Computed values

amorphous InGaZnO4 (cooled at 270 K/ps), O atom (bonded to 1 In, 1 Ga and 2 Zn; 3.10 Å from the defect) at an O vacancy holding two H (charge 0; as two H on metals; the missing O was bonded to 1 In, 1 Ga and 2 Zn; nearest metals Ga at 1.9 Å, Zn at 2.1 Å, Zn at 3.1 Å, In at 3.3 Å and In at 3.4 Å)
functional: LAK on r2SCAN geometries
remark: such values missed their lab check; a learned potential made the glass; includes a lasting rearrangement of the glass
¹⁷O NMR quadrupolar coupling parameter C_Q: 2.31 MHz